DFT results

[r2SCAN meta-GGA] CuHfSc2 [No. 123], +0.5% strain applied along the [001] axis (remark: without LO-TO splitting): highest optical phonon frequency at Γ = 187 cm-1
[r2SCAN meta-GGA] Al2B4As3Sb3 [No. 156]: harmonic mean of the directional hole effective masses = 0.244 m_e
[HSE06 hybrid DFT] TiHfN2O [No. 107], biaxially strained by -0.8% in the (110) plane: calculated smallest valence-to-conduction band gap at the same k-point = 2.439 eV
[r2SCAN meta-GGA] CoGa5Ta2 [No. 21]: volume per atom = 15 A^3/atom
[r2SCAN meta-GGA] ceria (CeO2), +1.6% strain applied along the [110] axis: density ρ = 7.084 g/cm3, mean NN distance = 2.340 angstrom, shortest Ce–X distance (X in the first shell) = 2.340 angstrom, d_max from Ce to its first coordination shell = 2.376 angstrom, average transverse strain = -0.536 %; vs experiment: unstrained CeO2 (Fm-3m): density 7.215 g/cm³
[MACE-MPA-0 (machine-learned potential)] SnPdTi [No. 194]: volume per atom = 18 A^3/atom
[DFT-LDA] CdAlZn4Ti6 [No. 12] (remark: doubtful): net magnetization = 0.0 μB per atom
[PBEsol+DMFT] RuB [No. 187]: maximum long-time d-shell magnetic moment in the paramagnetic phase = 0.071 Bohr magnetons, instantaneous d-shell moment (maximum over sites) = 1.508 Bohr magnetons, mass enhancement factor = 1.128
[r2SCAN meta-GGA] IrPtAl2 [Pmmm]: lattice parameter a = 2.921 angstrom, b-axis length = 3.326 angstrom, cell parameter along the c axis = 5.735 angstrom, density ρ = 13.15 g/cm3, mean NN distance = 2.626 angstrom
[HSE06 hybrid DFT] ordered Cs0.5Rb0.5ZnP [No. 164]: calculated bandgap = 1.3 eV
[HSE06 hybrid DFT] ordered ScAl0.5Ga0.5 [No. 225] (remark: without LO-TO splitting): highest optical phonon frequency at Γ = 282 cm-1
[HSEsol] Al2Y6C [No. 225] (remark: doubtful: the average over energy may be far from the value at the Fermi level itself, and can even change the other way): DOS within ~0.2 eV of EF = 0.574 states/eV per atom
[GGA-PBEsol] TiNb2Mo3 [Cmmm]: lowest optical phonon frequency at Γ (imaginary shown as negative) = 133.1 cm-1
[BLYP] W2SrBa2O9 [No. 166], +2.25% [1-100]/[0001] shear strain: calculated bandgap = 2.4 eV
[GGA-PBEsol] ordered Cs0.5K0.5HO [No. 1] (remark: doubtful: it relaxed to a cell whose proportions differ from the given one's by over 8%): highest Γ-point phonon frequency of the simulation cell = 3281 cm-1, E_mix (ref. KHO and CsHO, both Cmc21) = 22.63 meV atom⁻¹
[HSE06 hybrid DFT] W2C [No. 58]: calculated bandgap = 0.0 eV; vs experiment: W2C (orthorhombic, Pbcn): band gap 0 eV (metallic, no gap)
[GGA-PBEsol] CdGeP2 [No. 115], keeping the ZnGeP2 lattice: DOS within ~0.2 eV of EF = 0.036 states/eV per atom
[HSE06 hybrid DFT] LiRbNa2S2 [P4mm]: density ρ = 2.209 g/cm3, mean NN distance = 2.648 angstrom, lattice parameter a = 4.683 angstrom, cell parameter along the c axis = 6.940 angstrom, average distance from the Li site to its 9 nearest neighbors = 3.505 angstrom
[r2SCAN meta-GGA] Ir3Fe [No. 123], biaxially strained by +3.6% in the (110) plane: DOS within ~0.4 eV of EF = 0.985 states/eV per atom, highest Γ-point phonon frequency of the simulation cell = 190.7 cm-1, highest spin moment of any atom = 3.350 Bohr magnetons, strain energy = 64.24 meV atom⁻¹, mean in-plane stress (negative in compression) = 19.22 GPa
[mBEEF] LaSiGe [No. 191] (remark: doubtful: it includes the strain energy of another functional's geometry): formation energy = -0.6 eV per atom
[PET-OMat-S (machine-learned potential)] Pb5C4Ge [I-4m2], +1% biaxial strain in the (001) plane, other dimensions held: lowest optical phonon frequency at Γ (imaginary shown as negative) = 36.31 cm-1
[r2SCAN meta-GGA] Mn2YO6 [No. 162] (remark: without LO-TO splitting): highest optical phonon frequency at Γ = 701 cm-1
[r2SCAN meta-GGA] InWO4 [No. 14], -3.6% uniaxial deformation along [100], cell otherwise fixed (remark: without LO-TO splitting): highest optical phonon frequency at Γ = 781 cm-1
[r2SCAN meta-GGA] PdAg3 [P63/mmc]: lattice parameter a = 5.724 angstrom, cell parameter along the c axis = 4.686 angstrom, density ρ = 10.74 g/cm3, mean NN distance = 2.845 angstrom
[OFR2] Si3Ge2Sn [No. 119] (remark: doubtful: the gap is so narrow that the bands may be inverted): conduction-band effective mass = 0.29 m_e
[PET-OMat-S (machine-learned potential)] MnOsAl [P4/nmm], -2% uniaxial strain along [100]: lowest optical phonon frequency at Γ (imaginary shown as negative) = 106.8 cm-1
[rVV10] PtZr2S4Se2 [No. 156]: modulus of rigidity (Hill average) = 25.67 GPa, E_Hill = 63.78 GPa, c11 = 133.4 GPa, c12 = 32.64 GPa, c13 = 15.44 GPa
[r2SCAN meta-GGA] Zn5MgS6 [No. 156] (remark: without LO-TO splitting): highest optical phonon frequency at Γ = 406 cm-1
[r2SCAN meta-GGA] PdMoNbTa [No. 216]: formation energy = -0.1 eV per atom
[r2SCAN meta-GGA] Si [No. 206], biaxially strained by +0.5% in the (110) plane: strain energy = 0.583 meV atom⁻¹, mean in-plane stress (negative in compression) = 1.047 GPa
[PET-OMat-S (machine-learned potential)] Al5CoLa [No. 123]: modulus of rigidity (Hill average) = 62.29 GPa, E_Hill = 149.0 GPa, c11 = 166.7 GPa, c12 = 33.97 GPa, c13 = 38.76 GPa, c33 = 179.9 GPa
[rVV10] I4BrF3 [No. 44]: volume per atom = 30 A^3/atom